Computed values

| Formula | Symmetry | System | Theory | Remark | Result |
|---|---|---|---|---|---|
| VMo2CrN4 | P-6m2, no. 187 | - | WC | - | density of states within about 0.4 eV of the Fermi level 0.480 states/eV per atom |
| La2NiAgZn | P2_1/m, no. 11 | - | DFT-HSE06 | - | density of states within about 0.4 eV of the Fermi level 0.618 states/eV per atom; shear modulus (Hill average) 12.21 GPa; Young's modulus (Hill average) 33.97 GPa; Poisson's ratio (Hill average) 0.391 |
| Mg3Sc3Rh2 | P-62m, no. 189 | point defect Hf_Sc, on 1 of 9 sublattice sites | BEEF-vdW | - | density of states within about 0.4 eV of the Fermi level 0.760 states/eV per atom |
| CaPt2AlSi | P4/nmm, no. 129 | neutral point defect V_Pt (4-fold site), 30-atom supercell | DFT-HSE06 | - | density of states within about 0.4 eV of the Fermi level 0.412 states/eV per atom |
| Ti3CrN4 | Pmmm, no. 47 | point defect W_Ti (site 2 of 2), on 1 of 12 sublattice sites | r2SCAN+rVV10 | - | density of states within about 0.4 eV of the Fermi level 0.399 states/eV per atom; spin polarisation near the Fermi level 8.25 %; largest spin moment on one atom 2.397 μB |
| Sr3CaAl8 | Cm | - | DFT-HSE06 | - | density of states within about 0.4 eV of the Fermi level 0.422 states/eV per atom |
| Au12AgZn3 | P4/mmm, no. 123 | - | optB86b-vdW | - | density of states within about 0.4 eV of the Fermi level 0.298 states/eV per atom |
| ScRhNiZn | F-43m, no. 216 | point defect Co_Ni, on 1 of 8 sublattice sites | rev-vdW-DF2 | doubtful | density of states within about 0.4 eV of the Fermi level 0.381 states/eV per atom |
| Hf3Ta4NbC8 | P2/m, no. 10 | point defect B_C (next to 3 Hf, 1 Nb and 2 Ta), on 1 of 16 sublattice sites | DFT-HSE06 | - | density of states within about 0.4 eV of the Fermi level 0.214 states/eV per atom |
| LaYSbTe | R3m, no. 160 | neutral point defect V_Y, 28-atom supercell | DFT-HSE06 | - | density of states within about 0.4 eV of the Fermi level 0.293 states/eV per atom |
| TiAl3-type TaPd3 | - | point defect Sc_Pd (site 1 of 2), on 1 of 27 sublattice sites | optB88-vdW | - | density of states within about 0.4 eV of the Fermi level 0.477 states/eV per atom |
| La3Ga3Ge | Imm2, no. 44 | neutral point defect Ga_Ge, 35-atom supercell | BEEF-vdW | - | density of states within about 0.4 eV of the Fermi level 0.807 states/eV per atom |
| Ba2TiTaO6 | Fm-3m, no. 225 | neutral point defect V_Ti, 40-atom supercell | DFT-r2SCAN | - | density of states within about 0.4 eV of the Fermi level 0.001 states/eV per atom |
| La5Ni5Cu2 | C2/m, no. 12 | point defect Sr_La (11-fold site), on 1 of 15 sublattice sites | DFT-r2SCAN | - | density of states within about 0.4 eV of the Fermi level 0.657 states/eV per atom |
| BaNb4O6 | P4/mmm, no. 123 | point defect H_O (6-fold site), on 1 of 24 sublattice sites | DFT-HSE06 | - | density of states within about 0.4 eV of the Fermi level 0.149 states/eV per atom |
| NpS2 | P4/nmm, no. 129 | point defect Sb_S (5-fold site), doped with 6.25% antimony | DFT-r2SCAN | - | density of states within about 0.4 eV of the Fermi level 0.807 states/eV per atom; spin polarisation near the Fermi level 58.66 %; net spin moment of the cell 26.52 μB; largest spin moment on one atom 3.682 μB |